Task: estimate the r²SCAN result for the (01-18) facet of Ni-Pd-Ga compound Ni3Pd2Ga10 in R-3m (no spin).
Answer: workfunction 4.48 eV

Task: estimate the r²SCAN result for the (01-12) facet of Y-Cu compound Y2Cu15 in R-3m.
Answer: workfunction 3.70 eV

Task: estimate the r²SCAN result for the (201) surface of FeBe in P4/mmm.
Answer: workfunction 4.58 eV

Q: What does r²SCAN give for the (112) surface of Sr5Ga2Ge in I4/mcm?
A: The workfunction is 2.33 eV.

Q: What does r²SCAN give for the (110) facet of yttrium boride (YB6) in Pm-3m?
A: The workfunction is 3.83 eV.
Experimentally, YB6 (Pm-3m) has a work function of 2.22 eV (Richardson work function, thermionic emission).

Q: What does r²SCAN give for a (211)-oriented body-centered cubic V surface?
A: The workfunction is 3.95 eV.
When V (Im-3m) is measured, the work function is 4.28 eV.

Task: estimate the r²SCAN result for the (101) facet of zirconium nickel silicide (Zr2Ni3Si5) in Ibam (no spin).
Answer: workfunction 4.41 eV

Task: estimate the r²SCAN result for a (10-10)-oriented Sc3GeN2 surface in P63/mmc.
Answer: workfunction 2.94 eV